Simulation summary

Sc₂LaTe₄ (Cmcm, No. 63) by r²SCAN+rVV10 → L* value 66, color coordinate a* -2, b* -4, chroma C* 5
gadolinium iron garnet (Fe₅Gd₃O₁₂) by r²SCAN+U → Vzz at the Gd nucleus 7.78 ×10²¹ V/m², Gd-site field-gradient asymmetry parameter 0.83, magnitude of the Gd quadrupole coupling constant 239 MHz, maximum gadolinium nuclear quadrupole resonance (NQR) frequency 132 MHz, Vzz at the O nucleus 3.22 ×10²¹ V/m², O-site field-gradient asymmetry parameter 0.69
Cs2SeI (I4/mmm) by r²SCAN+rVV10 → Vzz at the I nucleus -7.04 ×10²¹ V/m², I-site field-gradient asymmetry parameter 0.00, magnitude of the I quadrupole coupling constant 117 MHz, maximum iodine nuclear quadrupole resonance (NQR) frequency 35.1 MHz
IrNi₂Co (P2/m, No. 10) by r2SCAN → L* value 85, color coordinate a* 2, b* 0.00, chroma C* 2
GdB2 (P6/mmm) by r2SCAN → reflectance at 450 nm 38 %, reflectance at 550 nm 36 %, reflectance at 633 nm 38 %, reflectance at 650 nm 38 %
C₁₀H₁₂As₂Cl₄O₂S₂ (P2₁/c, No. 14) by r²SCAN+rVV10 → energy above the hull (EAH) 154 meV atom⁻¹, E_coh 4.31 eV/atom, calculated density 2.09 g/cm3
Ga₂Cu₄Sc (R3̄m, No. 166) by r2SCAN → L* value 82, color coordinate a* 5, b* 15, chroma C* 16
PuS₂O₈ (R3, No. 146) by r²SCAN+U → net magnetic moment μ 0.36 Bohr magnetons per atom